We ran RPBE on r2SCAN geometries on amorphous Pd78Cu6Si16 with one Pd atom replaced by Au (arithmetic mean over sites) (remark: not checked against measurements; a learned potential made the glass; some hops end in hardly any well; sites were chosen for an easy hop of the host's atom) and found that its barrier to hop into a neighbouring Pd vacancy is 0.21 eV.